r2SCAN+U+rVV10 run on CsRb2TiCl6 (Pmmn) finished: nearest-neighbour bond length d(Ti–Cl) = 2.41 Å, nearest-neighbour bond length d(Rb–Cl) = 3.21 Å, nearest-neighbour bond length d(Cs–Cl) = 3.32 Å
r2SCAN run on Ba₈Sn₂Ge (C2/m, no. 12) finished: nearest-neighbour bond length d(Ba–Ge) = 3.40 Å, nearest-neighbour bond length d(Ba–Sn) = 3.58 Å
r2SCAN+rVV10 run on C₉H₁₄N₂O₇ (P2₁, no. 4) finished: nearest-neighbour bond length d(H–O) = 0.97 Å, nearest-neighbour bond length d(H–N) = 1.05 Å, nearest-neighbour bond length d(C–H) = 1.08 Å, nearest-neighbour bond length d(C–O) = 1.25 Å, nearest-neighbour bond length d(C–N) = 1.31 Å, nearest-neighbour C–C distance = 1.36 Å
r2SCAN run on Pd₃Te (I4̄, no. 82) finished: nearest-neighbour bond length d(Pd–Te) = 2.63 Å
r2SCAN run on BaAlGeF (P4/nmm, no. 129) finished: nearest-neighbour bond length d(Al–Ge) = 2.61 Å, nearest-neighbour bond length d(Ba–F) = 2.63 Å
r2SCAN run on Cu₅Au₂Ga₂ (P1̄, no. 2) finished: nearest-neighbour bond length d(Cu–Ga) = 2.43 Å, nearest-neighbour Cu–Cu distance = 2.46 Å, nearest-neighbour bond length d(Au–Ga) = 2.57 Å
r2SCAN run on Ti5TaRu4 (P4/mmm) finished: nearest-neighbour bond length d(Ti–Ru) = 2.65 Å, nearest-neighbour bond length d(Ti–Ta) = 2.85 Å
r2SCAN+rVV10 run on Sr₂As (Pnnm, no. 58) finished: nearest-neighbour bond length d(Sr–As) = 3.09 Å
r2SCAN run on Zn₃Ga (P2₁/m, no. 11) finished: nearest-neighbour bond length d(Zn–Ga) = 2.49 Å, nearest-neighbour Zn–Zn distance = 2.49 Å
r2SCAN run on GdCoOs (Imma, no. 74) finished: nearest-neighbour Os–Os distance = 2.54 Å, nearest-neighbour Co–Co distance = 2.64 Å, nearest-neighbour bond length d(Gd–Co) = 3.01 Å
r2SCAN+rVV10 run on Rb₃NdAc₂S₆ (C2/m, no. 12) finished: nearest-neighbour bond length d(Nd–S) = 2.89 Å, nearest-neighbour bond length d(Ac–S) = 3.00 Å, nearest-neighbour bond length d(Rb–S) = 3.35 Å
r2SCAN+rVV10 run on C₁₆H₁₆N₂O₄S (P2₁, no. 4) finished: nearest-neighbour bond length d(H–N) = 1.02 Å, nearest-neighbour bond length d(C–H) = 1.08 Å, nearest-neighbour bond length d(O–N) = 1.23 Å, nearest-neighbour bond length d(C–O) = 1.24 Å, nearest-neighbour C–C distance = 1.38 Å, nearest-neighbour bond length d(O–S) = 1.49 Å
r2SCAN run on YIrB₄ (I4/mmm, no. 139) finished: nearest-neighbour B–B distance = 1.70 Å, nearest-neighbour bond length d(Ir–B) = 2.21 Å, nearest-neighbour bond length d(Y–B) = 2.85 Å
r2SCAN+rVV10 run on C₁₅H₉Br₃N₂O₄S (P1̄, no. 2) finished: nearest-neighbour bond length d(H–O) = 1.01 Å, nearest-neighbour bond length d(H–N) = 1.02 Å, nearest-neighbour bond length d(C–H) = 1.08 Å, nearest-neighbour bond length d(C–O) = 1.24 Å, nearest-neighbour C–C distance = 1.37 Å, nearest-neighbour bond length d(O–S) = 1.44 Å
r2SCAN+U run on Cs₂Cu₃SnF₁₂ (P2₁/c, no. 14) finished: nearest-neighbour bond length d(Cu–F) = 1.90 Å, nearest-neighbour bond length d(Sn–F) = 1.97 Å, nearest-neighbour bond length d(Cs–F) = 3.10 Å
r2SCAN run on YPt (Cmcm, no. 63) finished: nearest-neighbour Pt–Pt distance = 2.88 Å, nearest-neighbour bond length d(Y–Pt) = 2.89 Å
r2SCAN run on SrAu₂Ga₂ (P4/nmm, no. 129) finished: nearest-neighbour bond length d(Au–Ga) = 2.58 Å, nearest-neighbour bond length d(Sr–Au) = 3.43 Å
r2SCAN run on Na2LiRuF6 (P21/c) finished: nearest-neighbour bond length d(Li–F) = 1.98 Å, nearest-neighbour bond length d(Ru–F) = 1.98 Å, nearest-neighbour bond length d(Na–F) = 2.28 Å
r2SCAN+U run on Y₃Ti₃O₈Se₂ (P2₁/m, no. 11) finished: nearest-neighbour bond length d(Ti–O) = 1.80 Å, nearest-neighbour bond length d(Y–O) = 2.24 Å, nearest-neighbour bond length d(Y–Se) = 2.93 Å
r2SCAN run on NaCuHfTeSe₂ (Cmcm, no. 63) finished: nearest-neighbour bond length d(Cu–Se) = 2.40 Å, nearest-neighbour bond length d(Cu–Te) = 2.58 Å, nearest-neighbour bond length d(Hf–Se) = 2.69 Å, nearest-neighbour bond length d(Na–Se) = 3.07 Å
r2SCAN+rVV10 run on CeSe₂Br₂ (P1̄, no. 2) finished: nearest-neighbour Se–Se distance = 2.31 Å, nearest-neighbour bond length d(Ce–Br) = 2.88 Å
r2SCAN run on CsBiO₃ (R3̄, no. 148) finished: nearest-neighbour bond length d(Bi–O) = 2.13 Å, nearest-neighbour bond length d(Cs–O) = 2.87 Å
r2SCAN+U+rVV10 run on CsCo2Cl7 (P21/m) finished: nearest-neighbour bond length d(Co–Cl) = 2.19 Å, nearest-neighbour bond length d(Cs–Cl) = 3.53 Å
r2SCAN run on MgZrAu2 (P4/mmm) finished: nearest-neighbour bond length d(Mg–Au) = 2.84 Å, nearest-neighbour bond length d(Zr–Au) = 2.97 Å
r2SCAN run on Ca₂Ag₃Ga₄Sn (P4̄m2, no. 115) finished: nearest-neighbour bond length d(Ag–Ga) = 2.52 Å, nearest-neighbour bond length d(Ga–Sn) = 2.74 Å, nearest-neighbour bond length d(Ca–Ag) = 3.27 Å
r2SCAN run on Sc₄IrCu₂Ga (R3̄m, no. 166) finished: nearest-neighbour bond length d(Sc–Ir) = 2.74 Å, nearest-neighbour bond length d(Sc–Cu) = 2.77 Å, nearest-neighbour bond length d(Sc–Ga) = 2.85 Å
r2SCAN+rVV10 run on Sr₂Ac₂S₅ (Cmce, no. 64) finished: nearest-neighbour bond length d(Ac–S) = 2.93 Å, nearest-neighbour bond length d(Sr–S) = 2.95 Å
r2SCAN run on ZrMnNi (Imma, no. 74) finished: nearest-neighbour bond length d(Mn–Ni) = 2.52 Å, nearest-neighbour bond length d(Zr–Ni) = 2.91 Å
r2SCAN run on YPdPb (P6̄2m, no. 189) finished: nearest-neighbour bond length d(Pd–Pb) = 2.85 Å, nearest-neighbour bond length d(Y–Pd) = 3.07 Å
r2SCAN run on SrPd₅As₃ (Cmcm, no. 63) finished: nearest-neighbour bond length d(Pd–As) = 2.39 Å, nearest-neighbour bond length d(Sr–As) = 3.35 Å
r2SCAN run on Zr₂NbB₆ (P6/mmm, no. 191) finished: nearest-neighbour B–B distance = 1.80 Å, nearest-neighbour bond length d(Nb–B) = 2.50 Å, nearest-neighbour bond length d(Zr–B) = 2.52 Å
r2SCAN+rVV10 run on K₂AgNpCl₈ (P2/m, no. 10) finished: nearest-neighbour bond length d(Ag–Cl) = 2.37 Å, nearest-neighbour bond length d(Np–Cl) = 2.58 Å, nearest-neighbour bond length d(K–Cl) = 3.02 Å